First-principles data

NaCs$_{2}$GeSb$_{2}$ in Ibam | r²SCAN+rVV10 | Fermi-level density of states g(E$_{F}$) in the presence of SOC 0.26 per eV per atom
Cu$_{2}$MgMn$_{4}$P$_{6}$O$_{24}$ in P1 | HSE06 | calculated direct gap E$_{g}$^dir 2.94 eV
KTl3Pu2Se6 in C2/m | r²SCAN+rVV10 | formation energy -1.2 eV/atom
TiHfP$_{2}$ in P6$_{3}$mc | r2SCAN (remark: metallic, and in good metals electrons carry most of the heat) | ratio of bulk modulus to shear modulus 1.52 | compressional wave velocity 6.19 km s⁻¹ | transverse speed of sound 3.66 km s⁻¹ | average elastic wave velocity v$_{m}$ 4.06 km s⁻¹ | θ$_{D}$ 472 K | κ$_{ph}$,min 1.1 W/(m·K)
YIrPtSi2 in P4/nmm | r2SCAN | absorption cross section per unit volume of a small sphere in water from 400 to 700 nm 16 μm²/μm³ | absorption cross section per unit volume of a small sphere in water from 700 to 1350 nm 7.5 μm²/μm³
La2PdPt3Al2 in P3m1 | r2SCAN | ε″ (interband, 0.5 eV) 77 | ε″ (interband, 0.75 eV) 48 | ε″ (interband, 1 eV) 32 | ε″ (interband, 1.25 eV) 25 | ε″ (interband, 1.5 eV) 14 | ε″ (interband, 2 eV) 9.8
K$_{2}$SBr$_{6}$ in Fm-3m | r²SCAN+rVV10 | mean Bader basin volume V$_{Bader}$ of K 22.2 Å^3 | mean Bader basin volume V$_{Bader}$ of S 13.7 Å^3 | mean Bader basin volume V$_{Bader}$ of Br 34.4 Å^3
Pt$_{3}$CoGe$_{4}$ in Pm | r2SCAN | stiffness coefficient c$_{46}$ -6.7 GPa
FeMnB in Pnma | r2SCAN | on-site magnetic moment m_Mn 2.83 μB | on-site magnetic moment m_Fe 1.99 μB | on-site magnetic moment m_B -0.24 μB
HgAg$_{2}$CaBr$_{6}$ in R3 | r²SCAN+rVV10 shifted to the HSE06 gap | n$_{⊥c}$ (λ = 589 nm) 2.21 | RI at 589 nm (along c) 2.20
Hg$_{2}$NaK$_{3}$F$_{9}$ in P-3m1 | r2SCAN | shortest Hg–F distance 2.17 Å | shortest Na–F distance 2.19 Å | shortest K–F distance 2.93 Å
TlRhLa in P-62m | r2SCAN | cell volume per atom 24 Å^3/atom
BaNiCo3O8 in R-3m, #166 | r²SCAN+U | compression modulus 74 GPa
InAg$_{2}$NaF$_{8}$ in I422 | r2SCAN | formation energy -2.1 eV/atom
C$_{7}$H$_{5}$Cl$_{2}$NO in Cc | r²SCAN+rVV10 | formation energy relative to the convex hull 268 meV atom⁻¹ | energy of cohesion 4.95 eV/atom | D$_{calc}$ 1.66 g cm⁻³
(SF3)(BF4) in Pnma | r²SCAN+rVV10 | formation energy relative to the convex hull 0.0 meV atom⁻¹ | energy of cohesion 4.12 eV/atom | D$_{calc}$ 2.63 g cm⁻³